First-principles data

With PBEsol, we obtain for silver incorporated on the copper sublattice (Ag_Cu) in K5CuSb2 in R-3m (1 out of 4) a calculated largest eigenvalue gap in the neighborhood of the Fermi level of 0.836 eV and a calculated occupied-unoccupied gap of 0.836 eV.

Calculations on vanadium incorporated on the titanium sublattice in CaTiGeO5 in C2/c (1 out of 4) with r²SCAN+D3(BJ)-ATM yield a net magnetic moment of the simulation cell (spin only) of 1 Bohr magnetons and a maximum atom-resolved spin moment of 0.842 Bohr magnetons.

With PBEsol, we obtain for Ca4Sn2N in I41/amd a frequency of the lowest Γ-point optical mode (negative values denote imaginary frequencies) of 36.22 cm^-1.

Calculations on TaTe2 in R3m with r²SCAN+rVV10 (remark: doubtful: it includes the strain energy of another functional's geometry) yield a heat of formation of -0.39 eV atom⁻¹.

Calculations on a sheet of NbW4S10 in Cm (1-layer) with r2SCAN (remark: doubtful: it includes the strain energy of another functional's geometry) yield a heat of formation of -0.97 eV atom⁻¹.

Calculations on the (110) MnFe2PdNi2 surface in P4/mmm (d_slab = 3.7 Å) with PBEsol (remark: doubtful) yield a degree of spin polarisation around EF of -48.55 %.

With HSE06, we obtain for Sc2Rh5ZnB2 in P4/mbm a density of electronic states g(E) within roughly 0.4 eV on either side of the Fermi level of 0.260 states/eV per atom.

With r²SCAN-L, we obtain for CrP in I41md a calculated energy band gap of 0.00 eV.

With r2SCAN, we obtain for the (100) BeZn2Te3 surface in Imm2 (d_slab = 6.3 Å) an electron affinity χ of 3.68 eV.

With PET-OMat-S (machine-learned potential), we obtain for Ta2WCo12 in I4/m a single-crystal elastic constant C44 of 138.4 GPa, a highest zone-center phonon frequency of the computed cell of 252.3 cm^-1, a mixing energy relative to TaCo4 and WCo4 in the I4/m structure of -0.820 meV atom⁻¹, a Poisson's ratio νH in the Hill approximation of 0.294, an isotropic aggregate VP of 5.239 km s⁻¹ and a transverse sound velocity vt of the polycrystalline aggregate of 2.829 km s⁻¹.

With PBEsol, we obtain for KAg2VO4 in I-42m (remark: without LO-TO splitting) a highest Γ-point phonon frequency of 763 cm^-1.

Calculations on a sheet of NbPo2H in R3m (1-layer) with rVV10 yield an electron affinity χ of 3.61 eV.

With r2SCAN, we obtain for a neutral antimony vacancy (V_Sb) in AuNiSb in F-43m (24-atom supercell, referenced to the pure elements) an E_form of 2.38 eV.

Calculations on the (010) InBiO4 surface in Cmmm (d_slab = 10.6 Å) with LDA yield an ionization potential (IP) of 7.51 eV.

With PET-OMat-S (machine-learned potential), we obtain for sulfur incorporated on the tellurium sublattice (S_Te) in La5InTe4 in I4/m (1 out of 16) a ΔE_sub of -0.74 eV.

With HSE06, we obtain for the (010) Sc3Zn4Al2 surface in C2/m (d_slab = 6.5 Å) a WF of 4.08 eV.

With PET-OMAD-S (machine-learned potential), we obtain for Zn4Al in C2/m a mean atomic volume of 14.6 Å³/atom.

Calculations on CuAlTe2 in Fdd2 with r2SCAN yield a mean atomic volume of 27.4 Å³/atom.

Calculations on Zr3Ti3GaBiSb in P-6 with r2SCAN yield a crystallographic density Dx of 7.418 g cm⁻³, a mean nearest-neighbor separation of 2.755 Å, a lattice parameter along the a axis of 7.300 Å, a lattice parameter c of 3.967 Å, a mean Sb–neighbor distance (9 nearest neighbors) of 2.940 Å and a mean Bi–neighbor distance (9 nearest neighbors) of 2.980 Å.

With HSE06, we obtain for a neutral gallium vacancy (V_Ga) (site 2 of 5) in Ga5Al2As2Sb5 in P1 (28 atoms per supercell) a calculated largest eigenvalue gap in the neighborhood of the Fermi level of 0.686 eV and a calculated occupied-unoccupied gap of 0.000 eV.

Calculations on C11b Cr2Al in I4/mmm with MS1 yield a density of electronic states g(E) within roughly 0.4 eV on either side of the Fermi level of 0.657 states/eV per atom.

Calculations on MgAg4Al2 in R-3m with HSE06 (remark: doubtful: it includes the strain energy of another functional's geometry) yield a heat of formation of -0.05 eV atom⁻¹.

With HISS, we obtain for the (110) Sc5Ru4Rh surface in P4/mmm (d_slab = 9.0 Å) (remark: doubtful: it includes the strain energy of another functional's geometry) a surface energy of 2.11 J/m².

With r2SCAN, we obtain for the (110) Zn2CdS3 surface in Cmc21 (d_slab = 17.5 Å) a mean nearest-neighbor separation of 2.342 Å, a z_max − z_min of the slab's atomic positions of 15.91 Å and a shortest interatomic distance of 2.239 Å.